Computed values

According to r²SCAN, PdAuInSb in #156 has an enthalpy of formation of -0.35 eV per atom.
According to GGA-PBE, niccolite (NiAs) has an enthalpy of formation of -0.28 eV per atom. In experiments on it, the formation enthalpy is -72 kJ/mol (hexagonal, 298 K).
At the GGA-PBEsol level, TiSiC$_{2}$ in #160 shows an enthalpy of formation of -0.10 eV per atom.
According to GGA-PBEsol, YB$_{2}$C$_{2}$ in #127 has an enthalpy of formation of -0.50 eV per atom.